Computed values

ruthenium atom replacing aluminum at the Σ3 [1-10](111) symmetric tilt grain boundary in IrAl of CsCl type, one solute atom per 0.62 nm² by RPBE (remark: not checked against measurements; the fracture surfaces are metastable) → solute-induced change in the work of separation per solute atom in the Rice-Wang model, lowest-energy site on either fracture surface (negative = embrittling) 0.13 eV
Ni segregated at the Σ5 (210)[001] symmetric tilt grain boundary in fcc Cu, one solute atom per 0.86 nm² by r2SCAN (remark: only its sign was checked against measurements) → solute-induced change in the work of separation per solute atom in the Rice-Wang model, lowest-energy site on either fracture surface (negative = embrittling) 0.01 eV, solute-induced change in work of separation, with the solute at its most stable site on either fracture surface 0.00 J/m^2
interstitial N at the Si-terminated CoSi2(111)/Ta-terminated WC-type TaN(0001) coincidence interface, one solute atom per 0.86 nm², matched at 7:12 surface cells, rotated by 10.9°, TaN strained by -2.2% and -2.2% by RPBE (remark: the same calculation in r2SCAN missed its lab check; an idealized interface, with no sites tried inside the TaN; the conductor would break within itself first) → effect of solute on work of separation, per solute atom, Rice-Wang (positive = cohesion-enhancing, negative = embrittling), CoSi2-side fracture surface carrying the solute 1.25 eV
S at the Σ9 (221)[1-10] symmetric tilt grain boundary in fcc Ir, one solute atom per 0.89 nm² by PBEsol (remark: only its sign in r2SCAN was checked against measurements) → solute-induced change in the work of separation per solute atom in the Rice-Wang model, lowest-energy site on either fracture surface (negative = embrittling) -3.48 eV
interfacial F at coincident Rh(111)/w-AlN(000-1) (N-terminated), one solute atom per 0.75 nm², matched at 4:3 surface cells, rotated by 30°, AlN strained by -0.1% and -0.1% by r2SCAN (remark: this method missed its lab check; an idealized interface, with no sites tried inside the AlN; a lower, rearranged form isn't counted; a lower, rearranged form on a fracture surface isn't counted) → Rice-Wang change in work of separation per solute atom, solute on the Rh fracture surface (negative if embrittling) -1.98 eV, change in ideal work of separation per area, solute remaining on the Rh surface -0.42 J/m^2
Cl substituting for Al at the coincidence interface of NiAl(110) with bcc Ta(110), one solute atom per 0.70 nm², matched at 2:3 surface cells, rotated by 0°, Ta strained by 0.1% and 0.1% by PBEsol (remark: the same calculation in r2SCAN missed its lab check; an idealized interface, with no sites tried inside the Ta; the conductor would break within itself first) → effect of solute on work of separation, per solute atom, Rice-Wang (positive = cohesion-enhancing, negative = embrittling), NiAl-side fracture surface carrying the solute -1.64 eV
Cl at the (11-21)[1-100] symmetric tilt grain boundary in hcp Ru, one solute atom per 0.84 nm² by r2SCAN (remark: only its sign was checked against measurements; the host has moments that may be an artifact) → solute-induced change in the work of separation per solute atom in the Rice-Wang model, lowest-energy site on either fracture surface (negative = embrittling) -5.55 eV, solute-induced change in work of separation, with the solute at its most stable site on either fracture surface -1.06 J/m^2
Zn at the coincidence interface of Ru(0001) with N-terminated TiN(111), one solute atom per 1.01 nm², matched at 16:13 surface cells, rotated by 13.9°, TiN strained by 0.3% and 0.3% by r2SCAN (remark: this method missed its lab check; an idealized interface, with no sites tried inside the TiN) → effect of solute on work of separation, per solute atom, Rice-Wang (positive = cohesion-enhancing, negative = embrittling), TiN-side fracture surface carrying the solute -0.19 eV, change in ideal work of separation per unit area on solute segregation, solute remaining on the TiN surface -0.03 J/m^2
Cl in the symmetric tilt Σ3(112)/[1-10] GB of fcc Rh, one solute atom per 0.71 nm² by RPBE (remark: only its sign in r2SCAN was checked against measurements) → Rice-Wang change in work of separation per solute atom, solute left in its as-cleaved position (negative if embrittling) -2.64 eV
O at the Σ17 (530)[001] STGB in bcc Mo, one solute atom per 0.87 nm² by RPBE (remark: only its sign in r2SCAN was checked against measurements) → Rice-Wang change in work of separation per solute atom, solute left in its as-cleaved position (negative if embrittling) -2.13 eV
interstitial N at the coincidence interface of Si-terminated CoSi2(111) with Si-terminated 3C-SiC(111), one solute atom per 1.10 nm², matched at 9:13 surface cells, rotated by 13.9°, SiC strained by 1.5% and 1.5% by r2SCAN (remark: this method missed its lab check; an idealized interface, with no sites tried inside the SiC; includes a transfer of charge that parted faces wouldn't have) → effect of solute on work of separation, per solute atom, Rice-Wang (positive = cohesion-enhancing, negative = embrittling), SiC-side fracture surface carrying the solute -0.41 eV, change in ideal work of separation per unit area on solute segregation, solute remaining on the SiC surface -0.06 J/m^2
Zr at the Cu(111)/β-Si3N4(0001) coincidence interface, one solute atom per 0.50 nm², matched at 9:1 surface cells, rotated by 0°, Si3N4 strained by -0.3% and -0.3% by r2SCAN (remark: this method missed its lab check; an idealized interface, with no sites tried inside the Si3N4; the conductor would break within itself first; the fracture surfaces are metastable; includes a transfer of charge that parted faces wouldn't have) → effect of solute on work of separation, per solute atom, Rice-Wang (positive = cohesion-enhancing, negative = embrittling), Si3N4-side fracture surface carrying the solute -1.12 eV, change in ideal work of separation per unit area on solute segregation, solute remaining on the Si3N4 surface -0.36 J/m^2